Simulation summary

* reaction of Hf(CH3O)3I with HI to form Hf(CH3O)2I2 and CH3OH in the gas phase: ωB97X-D3(BJ) Hf-I distance (new bond, first product) 2.70 Å, MBO of the newly formed Hf–I bond in product 1 1.04, q_Hf (Hirshfeld, product 1) 0.65 e, r_H–O (new bond in product 2) 0.96 Å, Mayer bond order between the newly bonded H and O atoms in the second product 0.98